First-principles data

Formula & Case & Theory & Energy of mixing from Al4TeSeS2 and Ga4TeSeS2 as such sheets [meV/atom] \\
\hline
Al$_{7}$GaTe$_{2}$Se$_{2}$S$_{4}$ & nanosheet & r2SCAN & -12.04 \\